Simulation summary

With PBEsol0, we obtain for the neutral v_O defect (next to 5 Na and 1 Pb) in sodium plumbite (P212121, orthorhombic) (40-site supercell) a calculated E_LUMO − E_HOMO of 2.048 eV.
With PBE+D3(BJ), we obtain for InGaSb2 (I-42d, tetragonal) (remark: doubtful) a C44 of 26.76 GPa, an isotropic Poisson ratio (VRH) of 0.299, a HV (empirical estimate) of 3.223 GPa, a polycrystalline P-wave velocity of 3.667 km s⁻¹, a polycrystalline transverse sound velocity of 1.963 km s⁻¹ and a θD from elastic constants of 205.4 K.
With PBEsol, we obtain for FeCoPt (Imm2, orthorhombic) a calculated energy band gap of 0.00 eV.
Calculations on BaSrAu4O8 (I-4, tetragonal) with MACE-MPA-0 (machine-learned potential) yield a VRH shear modulus G of 35.51 GPa, a VRH Young's modulus of 93.18 GPa, a maximum phonon frequency at Γ (simulation cell) of 574.4 1/cm, an E_mix (ref. BaAu2O4 and SrAu2O4, both I41/a) of 5.066 meV atom⁻¹, an isotropic Poisson ratio (VRH) of 0.312 and a polycrystalline P-wave velocity of 3.840 km s⁻¹.
With PBE+D3(BJ), we obtain for a nanosheet of Al2SbAs (P4mm, tetragonal) (N = 2 layers) a cleaving energy of 0.45 J m-2.
With revPBE, we obtain for the Cd_Cu defect in Cu2ScGaO4 (P-3m1, trigonal) (12.5% Cd-doped) (remark: doubtful) a net spin magnetization integrated over the cell of 0.000 μB and a maximum site-projected spin moment of 0.000 μB.
Calculations on a neutral Si vacancy (site 1 of 4) in TiNbSi4 (Amm2) (30-atom cell, from the pure elements) with PBEsol yield a defect formation energy of 0.02 eV.
With PBE+D3, we obtain for a neutral N interstitial in GeSi5N8 (R-3m) (28-atom cell, from the pure elements) (remark: doubtful: it includes the strain energy of another functional's geometry) a defect formation energy of 5.49 eV.
With LDA, we obtain for the neutral v_Ge defect in GeSi2O6 (C2, monoclinic) (36-atom supercell, referenced to the pure elements) (remark: doubtful: it includes the strain energy of another functional's geometry) a defect formation energy of 13.07 eV.
With PBEsol, we obtain for In3GaSb4 (P-43m, cubic) a maximum phonon frequency at Γ (simulation cell) of 195.7 1/cm and an E_mix (ref. InSb and GaSb, both F-43m) of 9.209 meV atom⁻¹.
As measured, bulk Hg0.8Cd0.2Te (alloy, F-43m) has a band gap of 0.16 eV (298 K, optical absorption). With PBE, we obtain for CdHg4Te5(1 0 0) (I-4m2, tetragonal) (t_film = 4.7 Å) a calculated Eg^dir of 1.292 eV.
With LAK, we obtain for the neutral v_Li defect in Li2PtH4 (I4/mmm, tetragonal) (28-site supercell) a net spin magnetization integrated over the cell of 1 μB and a maximum site-projected spin moment of 0.202 μB.